With vdW-DF2, we obtain for Pt substituting for Si in chalcopyrite MgSiAs2 (I-42d) (1 in 16) an energy of substitution of 1.11 eV.

With MACE-MPA-0+D3(BJ) (machine-learned potential), we obtain for a Ta substitutional on Zr (TaZr) in orthorhombic ZrGeSSe3 (Cmc21, #36) (sublattice concentration 1/6) an energy of substitution of 1.60 eV.

With LDA, we obtain for an Ag substitutional on Pd (AgPd) in orthorhombic KNaPdSe2 (Cmc21, #36) (sublattice concentration 1/6) (remark: doubtful: it includes the strain energy of another functional's geometry) an energy of substitution of 1.04 eV.

Calculations on Hg substituting for Al (next to 3 Ir, 2 Ni and 3 Rh) in IrRhNiAl3 (P3m1) (1 in 18) with r²SCAN (remark: doubtful) yield an energy of substitution of 3.21 eV.

With r2SCAN+SOC, we obtain for a P substitutional on As (PAs) (next to 6 Hf) in trigonal ordered Hf1.5Zr0.5BiAs (P3m1, #156) (sublattice concentration 1/8) (remark: doubtful: it includes the strain energy of another functional's geometry) an energy of substitution of -0.80 eV.

With SevenNet-l3i5 (machine-learned potential), we obtain for an Y substitutional on La (YLa) in monoclinic LaRuSi2 (P21/m, #11) (sublattice concentration 1/8) an energy of substitution of 0.04 eV.

Calculations on an Al substitutional on Zn (AlZn) (next to 4 Te) in monoclinic ordered Cd0.5Zn0.5S0.25Te0.75 (Pm, #6) (sublattice concentration 1/8) with LDA (remark: doubtful: it includes the strain energy of another functional's geometry) yield an energy of substitution of 0.76 eV.

With r²SCAN, we obtain for a Cl substitutional on Te (ClTe) in chalcopyrite copper gallium telluride (sublattice concentration 1/16) an energy of substitution of 0.69 eV.

With PET-OMat-S (machine-learned potential), we obtain for a Mn substitutional on Ni (MnNi) (next to 2 Ag, 4 Cu, 4 Ni and 2 Sn) in orthorhombic Ni8AgCu4Sn3 (Pmmm, #47) (sublattice concentration 1/16) an energy of substitution of 0.29 eV.

Calculations on a Sb substitutional on P (SbP) (next to 2 Sc and 4 Zr) in tetragonal ScZrP2 (P4/mmm, #123) (sublattice concentration 1/16) with r²SCAN yield an energy of substitution of 2.04 eV.

With MACE-MPA-0 (machine-learned potential), we obtain for a Pd substitutional on Ni (PdNi) (site 1 of 3) in hexagonal TaNi7 (P-6m2, #187) (sublattice concentration 1/21) an energy of substitution of -0.09 eV.

With PBEsol, we obtain for Sc substituting for Ti in TiTaAl4 (Cmcm) (1 in 6) an energy of substitution of -0.12 eV.

Calculations on a Hg substitutional on In (HgIn) (site 1 of 4) in monoclinic ordered In0.5Ga0.5Se0.875Te0.125 (Pm, #6) (sublattice concentration 1/8) with GAM (remark: doubtful: it includes the strain energy of another functional's geometry) yield an energy of substitution of 1.30 eV.

With r2SCAN+rVV10, we obtain for a Ni substitutional on Ag (NiAg) in orthorhombic Ti3AgCu4 (Pmm2, #25) (sublattice concentration 1/4) an energy of substitution of -0.61 eV.

With N12, we obtain for a Cu substitutional on Hg (CuHg) (site 3 of 3) in monoclinic Hg3Zn3SeTe5 (Pm, #6) (sublattice concentration 1/6) (remark: doubtful: it includes the strain energy of another functional's geometry) an energy of substitution of 0.47 eV.

With r²SCAN, we obtain for Ge substituting for C (site 2 of 3) in Zr4Ta2C5 (C2/m) (1 in 15) an energy of substitution of 3.08 eV.